formula & space group & theory & result \\
\hline
CaRh2GaSi & I4mm & r²SCAN & ħω_p (intraband, unscreened) 4.53 eV; lowest principal unscreened plasma frequency 4.03 eV; lowest bulk plasmon energy 14.26 eV; plasmonic quality factor −ε1/ε2 at 633 nm 0.02; solar absorptance at zero transmittance 45 %; visible light transmittance of a 10 nm film 28 % \\
Mg4PdAu3 & R-3m & r²SCAN & ħω_p (intraband, unscreened) 7.46 eV; lowest principal unscreened plasma frequency 6.73 eV; lowest bulk plasmon energy 13.37 eV; plasmonic quality factor −ε1/ε2 at 633 nm 1.6; solar absorptance at zero transmittance 17 %; visible light transmittance of a 10 nm film 27 % \\
Ca7Al13 & P-3m1 & r²SCAN & ħω_p (intraband, unscreened) 3.58 eV; lowest principal unscreened plasma frequency 2.32 eV; lowest bulk plasmon energy 12.94 eV; plasmonic quality factor −ε1/ε2 at 633 nm 0.08; solar absorptance at zero transmittance 37 %; visible light transmittance of a 10 nm film 21 % \\
Ag5F2 & C2/m & r²SCAN & ħω_p (intraband, unscreened) 4.53 eV; lowest principal unscreened plasma frequency 2.38 eV; onset of interband transitions 1.73 eV; solar absorptance at zero transmittance 48 %; visible light transmittance of a 10 nm film 50 %; spectral extent of optical hyperbolicity 1.04 eV \\
Mo3NiRh4 & I4/mmm & r²SCAN & ħω_p (intraband, unscreened) 4.56 eV; lowest principal unscreened plasma frequency 3.09 eV; lowest bulk plasmon energy 9.93 eV; plasmonic quality factor −ε1/ε2 at 633 nm 0.09; solar absorptance at zero transmittance 30 %; visible light transmittance of a 10 nm film 8 % \\
Mg2PtGe2 & C2/m & r²SCAN & ħω_p (intraband, unscreened) 4.71 eV; lowest principal unscreened plasma frequency 3.32 eV; lowest bulk plasmon energy 16.10 eV; solar absorptance at zero transmittance 44 %; visible light transmittance of a 10 nm film 24 %; spectral extent of optical hyperbolicity 0.00 eV \\
HfZr2N & Immm & r²SCAN & ħω_p (intraband, unscreened) 3.71 eV; lowest principal unscreened plasma frequency 2.74 eV; lowest bulk plasmon energy 15.86 eV; plasmonic quality factor −ε1/ε2 at 633 nm 0.03; solar absorptance at zero transmittance 45 %; visible light transmittance of a 10 nm film 25 % \\
Li3CuP3 & C2/m & r²SCAN & ħω_p (intraband, unscreened) 3.27 eV; lowest principal unscreened plasma frequency 1.83 eV; lowest bulk plasmon energy 1.62 eV; above-plasmon transparency window width 0.00 eV; solar absorptance at zero transmittance 65 %; visible light transmittance of a 10 nm film 55 % \\
Sr2ZnGa & Fm-3m & r²SCAN & ħω_p (intraband, unscreened) 4.71 eV; lowest bulk plasmon energy 7.70 eV; plasmonic quality factor −ε1/ε2 at 633 nm 0.40; solar absorptance at zero transmittance 35 %; visible light transmittance of a 10 nm film 31 %; average imaginary part of the interband relative permittivity (800–2500 nm) 23 \\
La2Ir5Ge4 & Fmmm & r²SCAN & ħω_p (intraband, unscreened) 3.63 eV; lowest principal unscreened plasma frequency 2.39 eV; lowest bulk plasmon energy 15.77 eV; solar absorptance at zero transmittance 46 %; visible light transmittance of a 10 nm film 30 %; spectral extent of optical hyperbolicity 0.31 eV \\
CaLa2Cu & P4mm & r²SCAN & ħω_p (intraband, unscreened) 3.59 eV; lowest principal unscreened plasma frequency 3.03 eV; lowest bulk plasmon energy 10.05 eV; plasmonic quality factor −ε1/ε2 at 633 nm 0.70; solar absorptance at zero transmittance 33 %; visible light transmittance of a 10 nm film 30 % \\
ordered AgSe0.5S0.5 & Cm & r²SCAN & ħω_p (intraband, unscreened) 3.33 eV; lowest principal unscreened plasma frequency 2.14 eV; lowest bulk plasmon energy 3.26 eV; above-plasmon transparency window width 0.02 eV; plasmonic quality factor −ε1/ε2 at 633 nm 0.68; solar absorptance at zero transmittance 42 % \\
Tb2RhSi3 & P63/mmc & r²SCAN & ħω_p (intraband, unscreened) 2.87 eV; lowest bulk plasmon energy 16.19 eV; solar absorptance at zero transmittance 48 %; visible light transmittance of a 10 nm film 26 %; spectral extent of optical hyperbolicity 0.00 eV; average imaginary part of the interband relative permittivity (800–2500 nm) 25 \\
La2AlSn & Amm2 & r²SCAN & ħω_p (intraband, unscreened) 2.47 eV; lowest principal unscreened plasma frequency 1.68 eV; lowest bulk plasmon energy 12.09 eV; solar absorptance at zero transmittance 52 %; visible light transmittance of a 10 nm film 25 %; spectral extent of optical hyperbolicity 0.00 eV \\
Ba5Ga5Sb & P-6m2 & r²SCAN & ħω_p (intraband, unscreened) 1.42 eV; lowest principal unscreened plasma frequency 1.23 eV; lowest bulk plasmon energy 10.15 eV; solar absorptance at zero transmittance 49 %; visible light transmittance of a 10 nm film 28 %; spectral extent of optical hyperbolicity 0.00 eV \\
Ni2Sn2Sb & P21/m & r²SCAN & ħω_p (intraband, unscreened) 4.56 eV; lowest principal unscreened plasma frequency 3.78 eV; lowest bulk plasmon energy 15.81 eV; plasmonic quality factor −ε1/ε2 at 633 nm 0.34; solar absorptance at zero transmittance 35 %; visible light transmittance of a 10 nm film 19 % \\
V4W4Cr & I4/mmm & r²SCAN & ħω_p (intraband, unscreened) 6.30 eV; lowest principal unscreened plasma frequency 6.03 eV; lowest bulk plasmon energy 15.78 eV; plasmonic quality factor −ε1/ε2 at 633 nm 0.01; solar absorptance at zero transmittance 35 %; visible light transmittance of a 10 nm film 16 % \\
Sn3Bi2Sb6 & R-3m & r2SCAN+rVV10 & ħω_p (intraband, unscreened) 2.91 eV; lowest principal unscreened plasma frequency 2.56 eV; lowest bulk plasmon energy 14.66 eV; plasmonic quality factor −ε1/ε2 at 633 nm 1.1; solar absorptance at zero transmittance 19 %; visible light transmittance of a 10 nm film 12 % \\
Zr2RhPt3Si4 & P-4m2 & r²SCAN & ħω_p (intraband, unscreened) 2.57 eV; lowest principal unscreened plasma frequency 2.03 eV; lowest bulk plasmon energy 20.41 eV; solar absorptance at zero transmittance 48 %; visible light transmittance of a 10 nm film 20 %; spectral extent of optical hyperbolicity 0.00 eV \\
AcAmN2 & R-3m & r²SCAN & ħω_p (intraband, unscreened) 2.48 eV; lowest principal unscreened plasma frequency 1.54 eV; lowest bulk plasmon energy 12.40 eV; solar absorptance at zero transmittance 66 %; visible light transmittance of a 10 nm film 48 %; spectral extent of optical hyperbolicity 0.00 eV \\
Sr4Au3Ge & Pmm2 & r²SCAN & ħω_p (intraband, unscreened) 3.04 eV; lowest principal unscreened plasma frequency 2.24 eV; lowest bulk plasmon energy 10.90 eV; plasmonic quality factor −ε1/ε2 at 633 nm 0.23; solar absorptance at zero transmittance 48 %; visible light transmittance of a 10 nm film 48 % \\
Sc6Rh5Al7 & P63/mcm & r²SCAN & ħω_p (intraband, unscreened) 2.03 eV; lowest principal unscreened plasma frequency 1.72 eV; lowest bulk plasmon energy 16.82 eV; plasmonic quality factor −ε1/ε2 at 633 nm 0.32; solar absorptance at zero transmittance 42 %; visible light transmittance of a 10 nm film 29 % \\
Pd5AlP & P4/mmm & r²SCAN & ħω_p (intraband, unscreened) 3.32 eV; lowest principal unscreened plasma frequency 3.10 eV; lowest bulk plasmon energy 17.39 eV; plasmonic quality factor −ε1/ε2 at 633 nm 0.11; solar absorptance at zero transmittance 38 %; visible light transmittance of a 10 nm film 16 % \\
Y3Pd2In & P4/mmm & r²SCAN & ħω_p (intraband, unscreened) 4.95 eV; lowest principal unscreened plasma frequency 4.56 eV; lowest bulk plasmon energy 11.43 eV; solar absorptance at zero transmittance 44 %; visible light transmittance of a 10 nm film 33 %; spectral extent of optical hyperbolicity 0.00 eV \\